cubic MgO (Fm$\bar{3}$m), mercury at the magnesium position, charge +1, spin 1/2, about D4h symmetry, nucleus: Mg with 6 O at 1.99 to 2.12 Å, 4.28 Å from the atom with the most spin, mean of 2 alike by HSE06 hybrid DFT (remark: the isotropic part lacks core polarization) -> ²⁵Mg HFC principal component A$_{ii}$ (smallest in magnitude) 0.51 MHz, intermediate-magnitude principal value of the ²⁵Mg hyperfine tensor 0.51 MHz, principal value of A(²⁵Mg) with the greatest magnitude 0.57 MHz